r2SCAN+rVV10 run on Mn3Rh4As [R-3m] finished: density = 9.78 g/cm3, cohesive energy = 5.09 eV/atom, density of states at the Fermi level = 0.186 per eV per atom